r2SCAN predicts that SnLa3O6 [R-3] has a magnetic moment of 0.00 μ_B/atom.

r2SCAN+U gives MnTl3O4 [P63] a magnetic moment of 0.25 μ_B/atom.

r2SCAN+rVV10 gives Hg3Sb2As4 [C2/c] a magnetic moment of 0.00 μ_B/atom.

optB88-vdW predicts that PtTe2 [P-3m1] has a magnetic moment of 0.00 μ_B/atom.

r2SCAN predicts that Ni6TaZr [Pmma] has a magnetic moment of 0.00 μ_B/atom.

r2SCAN predicts that Ir3ErB2 [P6/mmm] (remark: 4f moments left out) has a magnetic moment of 0.00 μ_B/atom.

r2SCAN+rVV10 gives SnIn2Se4 [Pnma] a magnetic moment of 0.00 μ_B/atom.

r2SCAN predicts that celestine (SrSO4) has a magnetic moment of 0.00 μ_B/atom.

HSE06 gives ZrGeO4 [I41/amd] a magnetic moment of 0.00 μ_B/atom.

r2SCAN gives IrNiCa [Imma] a magnetic moment of 0.07 μ_B/atom.

r2SCAN gives MoV7 [R-3m] a magnetic moment of 0.00 μ_B/atom.

r2SCAN predicts that Mn9Co8Al18As [C2/m] has a magnetic moment of 0.64 μ_B/atom.

r2SCAN predicts that InPr3O [Pm-3m] (remark: 4f moments left out) has a magnetic moment of 0.00 μ_B/atom.

r2SCAN predicts that CoZr2P [P21/m] has a magnetic moment of 0.00 μ_B/atom.

r2SCAN+rVV10 predicts that Y6PdTe2 [Pnma] (remark: the magnetic order is undecided) has a magnetic moment of 0.03 μ_B/atom.

r2SCAN predicts that In2CoFe4 [R-3m] has a magnetic moment of 1.71 μ_B/atom.

r2SCAN gives Zn5Pd5La2 [Pmmm] a magnetic moment of 0.00 μ_B/atom.

r2SCAN+rVV10 predicts that Ni4Sc5Ge6 [Immm] has a magnetic moment of 0.00 μ_B/atom.

r2SCAN+rVV10 predicts that Zr4CuO2 [Cmcm] has a magnetic moment of 0.00 μ_B/atom.

rev-vdW-DF2 gives Bi2SeS2 [R-3m] a magnetic moment of 0.00 μ_B/atom.

r2SCAN gives ordered Sr0.2Ca0.8O [R-3m] a magnetic moment of 0.00 μ_B/atom.

r2SCAN gives Sn2GaCo3 [P6/mmm] a magnetic moment of 0.00 μ_B/atom.

r2SCAN gives Ba3Zn6Si4TeO20 [C2/m] a magnetic moment of 0.00 μ_B/atom.

r2SCAN predicts that Ag8MnHf4O32P7 [P1] (remark: the magnetic order is undecided) has a magnetic moment of 0.04 μ_B/atom.